According to r2SCAN, the (110) surface of Zr8C2N (C2/m) (ending in half a plane of N over Zr) has a work function of 3.27 eV.
At the HSE06 level, the (3 1 -2) surface plane of Bi2MnSe4 (manganese bismuth selenide) (No. 12) (top layer Se, then Bi, from the bulk band edges) shows an electron affinity of 3.67 eV.
At the r²SCAN+rVV10 with HSE06 band edges level, a niobium vacancy defect in Au3NbTe4 (No. 215) (remark: further charges may be stable) shows a zero phonon line (electron capture at charge -2) of 0.80 eV, a relaxation energy (electron capture at charge -2) of 0.16 eV, a mean phonon energy (electron capture at charge -2) of 7 meV, a lower bound on the Huang Rhys factor (electron capture at charge -2) of 22.7, a classical barrier to nonradiative capture (electron capture at charge -2) of 0.63 eV and an emission peak if radiative (electron capture at charge -2) of 0.64 eV.
According to DD-RSH-CAM, Te vacancy in Ag2InAlTe4 (I-4) has a transition level above valence band (+2/0) of 0.48 eV, a transition level below conduction band (+2/0) of 1.36 eV, a transition level above valence band (0/-1) of 1.27 eV, a transition level below conduction band (0/-1) of 0.57 eV, a transition level above valence band (-1/-2) of 1.40 eV and a transition level below conduction band (-1/-2) of 0.44 eV.
At the r²SCAN with HSE06 band edges level, strontium incorporated on the silver sublattice in BaAgSF (No. 129) (remark: further charges may be stable) shows a unpaired electrons (charge +1) of 0.00 and a unpaired electrons (charge 0) of 1.
At the r2SCAN level, the (21-30) surface of wurtzite ZnSe (P63mc) (ending in ZnSe over ZnSe) shows a surface energy of 0.39 J/m2. In the lab, ZnSe (F-43m) shows a surface energy of 0.6 J/m² ((110) face, fracture energy, fracture experiments).
At the r2SCAN level, the (1 1 0) surface plane of diopside (calcium magnesium metasilicate) (No. 15) (top layer O (out of SiO2), then SiO (out of SiO2) and O) shows a filled surface states above valence top of 1.09 eV, an empty surface states below conduction bottom of 0.56 eV and a tensile surface stress averaged over directions of 2.3 N/m.
At the HSE06 level, the (0 0 1) surface plane of K2PdSe2 (No. 71) (top layer K, then PdSe2, from the bulk band edges) shows an electron affinity of 1.19 eV.
According to r²SCAN+rVV10 with HSE06 band edges, fluorine incorporated on the tellurium sublattice in ordered CdTe0.75Se0.25 (No. 25) (Wyckoff position 1c at (0.5, 0, 0.26), growth conditions giving the defect its lowest formation energy) has a formation energy with Fermi level at valence band top (charge +1) of 0.39 eV and a formation energy with Fermi level at valence band top (charge -1) of 2.66 eV.
According to r²SCAN+U, the (1 1 0) surface plane of BaCoF5 (No. 19) (top layer a half layer of F, then F, F, 2 F and BaCoF2) has a moment within spheres of topmost atoms (Co) of 3.02 μB.
According to HSE06, O vacancy in Zr5Ti7O24 (Pc) (site 2a at 0.06 0.34 0.33) (remark: further charges may be stable) has a transition level above valence band (+2/+1) of 3.71 eV, a transition level below conduction band (+2/+1) of 1.12 eV, a transition level above valence band (+1/0) of 3.84 eV and a transition level below conduction band (+1/0) of 0.99 eV.
According to r²SCAN on a learned potential's paths, Si migration by the interstitial mechanism in ZrSi2 (Cmcm) (path: the easiest) has a migration barrier of 0.84 eV.
At the HSE06 level, Al on Zn's site next to S on O's site in wurtzite ZnO (P63mc) shows a net spin moment (charge +1) of 0 μB.
At the r2SCAN level, the (1 1 0) surface plane of Mn2CoAl (No. 216) (top layer Mn2CoAl, then Mn2CoAl) shows a tensile surface stress averaged over directions of 0.3 N/m.
According to r2SCAN, a neutral Ir vacancy in L12 Mn3Ir (Pm-3m) (Ir-rich) has a unrelaxed formation energy of 3.03 eV and a change of net moment of 0.2 μB.
According to r²SCAN+rVV10, the (2 0 -1) surface plane of Sb2Te3 (antimony(III) telluride) (No. 12) (top layer Te, then Sb, from the bulk band edges) has an electron affinity of 4.27 eV.
According to r²SCAN+rVV10 with HSE06 band edges, F on Se's site in La3CuSnSe7 (P63) (site 6c at 0.1 0.25 0.47, in the growth that favours it most) has a formation energy with Fermi level in mid gap of 1.75 eV.
According to r2SCAN, the (1 0 -2) surface plane of Sc6InS3 (No. 11) (top layer ScIn, then Sc4S) has an outer atoms move out from slab middle (In) of -0.02 Å and an outer atoms move out from slab middle (Sc) of -0.63 Å.
According to HSE06, Cl on Te's site next to P on Te's site in zinc-blende CdTe (F-43m) has a binding energy (positive if they attract) (Fermi level at mid-gap) of 0.39 eV, a binding energy (positive if they attract) (Fermi level at the conduction band's bottom) of 0.39 eV and a binding energy (positive if they attract) (between neutral defects) of 1.90 eV.
At the r²SCAN with HSE06 band edges level, an oxygen vacancy defect in TiSn2O4 (No. 135) (8g site at (0.34, 0.84, 0.25)) (remark: further charges may be stable) shows a zero phonon line (electron capture at charge +2) of 1.22 eV, a relaxation energy (electron capture at charge +2) of 0.43 eV, a mean phonon energy (electron capture at charge +2) of 48 meV, a lower bound on the Huang Rhys factor (electron capture at charge +2) of 8.9, a classical barrier to nonradiative capture (electron capture at charge +2) of 0.37 eV and an emission peak if radiative (electron capture at charge +2) of 0.79 eV.
At the PBE0 level, the yttrium–titanium complex (Y_Hf–Ti_Hf) in ordered Hf0.5Zr0.5O2 (No. 7) (ordered alloy phase) shows a binding energy (positive if they attract) (Ti_Hf(0) + Y_Hf(0) → Ti_Hf–Y_Hf(0)) of 0.27 eV, a binding energy (positive if they attract) (Ti_Hf(0) + Y_Hf(-1) → Ti_Hf–Y_Hf(-1)) of 0.14 eV, a binding energy (positive if they attract) (Ti_Hf(-1) + Y_Hf(-1) → Ti_Hf–Y_Hf(-2)) of -0.11 eV and a binding energy (positive if they attract) (Ti_Hf(-2) + Y_Hf(-1) → Ti_Hf–Y_Hf(-3)) of -0.29 eV.
According to r²SCAN with HSE06 band edges, Sb on Ge's site in diamond-cubic Ge (Fd-3m) (in the growth that favours it most) (remark: further charges may be stable) has a formation energy with Fermi level in mid gap of 0.77 eV.
At the r2SCAN level, the (0 0 1) surface plane of TiAsSe (No. 71) (top layer Se, then Ti) shows a work function of 5.59 eV.
At the r²SCAN with HSE06 band edges level, magnesium incorporated on the scandium sublattice in Sc2S3 (scandium sesquisulfide) (No. 2) (2i, frac. coords. 0.33 0.75 0.75, growth conditions minimizing the defect's E_form) shows a formation energy with Fermi level in mid gap of 0.28 eV.
At the r2SCAN level, the (101) surface of Rb2O2 (Immm) (ending in Rb over 2 O, from the bulk band edges) (remark: The ionisation energy lies outside the usual range, so it may be wrong) shows an electron affinity of -0.51 eV.
At the r2SCAN level, the (10-10) surface plane of CoNb3S6 (No. 182) (top layer Nb2S4, then CoNb2S4 and, on the other side, top layer CoNb2S4, then CoNb2S4) shows a mean surface energy of 1.47 J/m² and a mean tensile surface stress averaged over directions of -0.2 N/m.
According to r²SCAN with HSE06 band edges, calcium incorporated on the cesium sublattice in Cs(NH3)NH2 (No. 62) (reservoirs: phases into which the host would decompose) has a formation energy with Fermi level at valence band top (charge +1) of -1.51 eV and a formation energy with Fermi level at valence band top (charge 0) of 2.15 eV.
At the HSE06 level, the (010) surface of SrCaSiO4 (P21/m) (ending in O over SrCaSiO2, from the bulk band edges) shows an electron affinity of 1.48 eV.
At the r²SCAN+rVV10 level, the (1 1 0) surface plane of Ba3AsN (No. 12) (top layer BaAs, then 2 Ba) shows a computed gap at face of 0.90 eV.
According to r²SCAN+rVV10, the (100) surface of Y5Bi4Se (I4/m) (ending in half a plane of YSe over YBi) has an outer atoms move out from slab middle (Y) of -0.28 Å and an outer atoms move out from slab middle (Se) of -0.11 Å.
According to r²SCAN+rVV10, the (20-1) surface of Si2Se3S (Cm) (ending in Se over S, from the bulk band edges) has an electron affinity of 3.71 eV.
At the r²SCAN with HSE06 band edges level, mercury on the cadmium site in HgCd2O3 (No. 166) shows a transition level above valence band (+1/0) of 0.29 eV and a transition level below conduction band (+1/0) of 1.03 eV.